formula; functional; remark; energy barrier for the surface reaction from the adsorbed initial state [eV]
cyclo[CH2CH2CH2CH2CH2CH2]_ads → cyclo[CH2CH2CH2CH2CH2CH]_ads + H_ads at the ruthenium (10-11) surface; RPBE//rev-vdW-DF2; the reactant is unbound in this method, so this means little; 0.79
bond scission of adsorbed MoO2Br that gives MoO2* and Br* on molybdenum (110); rev-vdW-DF2; "this method missed its lab check; an earlier saddle may be higher"; 0.29